gaseous GaMe(NCO), name: (isocyanato)(methyl)gallium; binary-encounter-Bethe (BEB) theory on G0W0 levels//ωB97X-D3(BJ) (remark: this method missed its lab check); maximum total electron-impact ionization cross section 11.1 Å²
gaseous GaMe3(NHMe2), name: (dimethylamine)trimethylgallium; binary-encounter-Bethe (BEB) theory on G0W0 levels//ωB97X-D3(BJ) (remark: this method missed its lab check); maximum total electron-impact ionization cross section 22.1 Å²